Formula, Space group, System, Theory, Remark, Result
Ca4Al6O13, I-43m, "Cu substituting for Al, 1 in 12", GGA-PBEsol, -, calculated gap between filled and empty levels 1.635 eV
NiNbO4, I41md, "neutral O vacancy (next to 1 Nb and 2 Ni), 36-atom cell", r2SCAN meta-GGA, -, mean outward shift of the defect site's first shell of neighbours 0.234 Å; largest shift of a host atom 0.436 Å
WRu3(100) surface, "I4/mmm, #139", d_slab = 3.8 Å, r2SCAN+SOC, -, surface energy 3.20 J/m²
Sc2Mn2PbSi, "Imma, #74", -, r2SCAN meta-GGA, -, volume 19.6 Å³ per atom
HfZrGe2O8, P-1, -, GGA-PBEsol, -, energy of formation -2.60 eV per atom
Sc2CF2, "P-3m1, #164", -, PET-MAD-S 1.6+D3(BJ) (machine-learned potential), without LO-TO splitting, top optical phonon 679 cm⁻¹
RhCo, I41/amd, "(100) surface, 7.2 Å film", HSE06 hybrid DFT, -, density of states within about 0.2 eV of the Fermi level 0.381 states/eV per atom; spin polarisation near the Fermi level -34.99 %; largest spin moment on one atom 2.263 μB
LaPtAs(110) surface, "I41md, #109", d_slab = 5.9 Å, HSE06 hybrid DFT, doubtful: it includes the strain energy of another functional's geometry, surface energy 0.95 J/m²
CuAg2Ni3O6, "C2/m, #12", -, r2SCAN meta-GGA, -, net moment 0.25 μB per atom
BaMgZn2Al2, "P-3m1, #164", "neutral vacant aluminum site (Va_Al), 24-site supercell, all Δμ = 0 relative to the elemental phases", N12, doubtful, defect formation energy 0.79 eV
CaAsSe3, "P1, #1", -, GGA-PBEsol, -, calculated widest gap near the Fermi level 0.860 eV; calculated gap between filled and empty levels 0.860 eV
GeSb2Te4, R-3m, -, GGA-PBEsol, -, density of states within about 0.2 eV of the Fermi level 0.329 states/eV per atom
MgYScAl, "F-43m, #216", -, GGA-PBEsol, -, elastic constant C44 68.07 GPa; Poisson's ratio (Hill average) 0.236; longitudinal speed of sound in a polycrystal 5.776 km/s; transverse speed of sound in a polycrystal 3.394 km/s; elastic Debye temperature 398.6 K
Ta3WB4, Cm, -, MACE-MPA-0 (machine-learned potential), -, bulk modulus 364 GPa
ordered TiNiGe0.5Si0.5, "Pmc21, #26", -, GGA-PBEsol, -, lowest optical phonon at the zone centre (negative if imaginary) 134.0 cm⁻¹
Ti4P5, I4/m, -, MS-B86bl, -, energy of formation -0.90 eV per atom